DFT results

At the SG4 level, a Sc-for-Y substitution (Sc_Y) in CuY2Mg3 [R-3m] (1/8 substitution) shows a DOS near EF (about ±0.4 eV) of 0.974 states/eV per atom.